Crystal; Case; Theory; Remark; Dissociation energy at 0 K [eV]
the gas-phase dissociation CFCl3⁺ (in loosely held pieces) → CFCl2⁺ + Cl; -; ωB97M-V//ωB97X-D3(BJ); not checked against measurements; 0.18
the gas-phase dissociation RuO2⁻ → RuO + O⁻; -; ωB97M-V//ωB97X-D3(BJ); "not checked against measurements; unsure, as CCSD(T) disagrees"; 6.02
the gas-phase dissociation NH⁻ → N + H⁻; -; ωB97M-V//ωB97X-D3(BJ); not checked against measurements; 3.00
the gas-phase dissociation Ir(acac)⁻ → Ir⁻ + acac; acac: acetylacetonato; ωB97M-V//ωB97X-D3(BJ); "not checked against measurements; a ground state's spin is unsure"; 2.42
gas-phase reaction MoCl2(OH)⁻ → MoCl2⁻ + OH; -; ωB97M-V//ωB97X-D3(BJ); not checked against measurements; 3.74
the gas-phase dissociation Si(SiCl3)Cl2⁻ → SiCl2 + SiCl3⁻; -; ωB97M-V//ωB97X-D3(BJ); not checked against measurements; 1.61
I loss from InBr2I⁺ to give InBr2⁺ in the gas phase; -; ωB97M-V//ωB97X-D3(BJ); not checked against measurements; 0.63
gas-phase dissociation CF3NF2⁻ (much stretched) → CF3⁻ + NF2; parent molecule: pentafluoromethylamine; ωB97M-V//ωB97X-D3(BJ); not checked against measurements; 2.55
the gas-phase dissociation SiMe3(dmp)⁺ (rearranged) → SiMe3 + dmp⁺ (rearranged); dmp: 3-dimethylaminopropyl; ωB97M-V//ωB97X-D3(BJ); not checked against measurements; 1.59
the gas-phase dissociation InBr3(CO)⁻ (in loosely held pieces) → InBr2(CO)⁻ + Br; -; ωB97M-V//ωB97X-D3(BJ); not checked against measurements; 2.21
gas-phase dissociation CoCp(CNMe)⁺ → Co(CNMe)⁺ + Cp; CNMe: methyl isocyanide; ωB97M-V//ωB97X-D3(BJ); not checked against measurements; 3.26
the gas-phase dissociation W(CO)5(PH3)⁻ → W(CO)5⁻ + PH3; -; ωB97M-V//ωB97X-D3(BJ); "not checked against measurements; the ion is at best metastable"; -0.05
gas-phase dissociation SnMe3(NC4H8)⁺ → SnMe2(NC4H8)⁺ + CH3; ligand: pyrrolidino; ωB97M-V//ωB97X-D3(BJ); not checked against measurements; 2.01
gas-phase dissociation HfCl2(NEt2)⁻ → HfCl(NEt2) + Cl⁻; -; ωB97M-V//ωB97X-D3(BJ); "not checked against measurements; the spin-orbit correction may lower a closed shell slightly too much"; 2.40
SnHI2⁻(g) → SnHI⁻(g) + I(g); -; ωB97M-V//ωB97X-D3(BJ); not checked against measurements; 3.05
gas-phase dissociation PGMEA⁺ (rearranged) → CH3OCH2C(CH3)OC(O)CH3 + H⁺; parent molecule: 1-methoxy-2-propyl acetate; ωB97M-V//ωB97X-D3(BJ); not checked against measurements; 9.31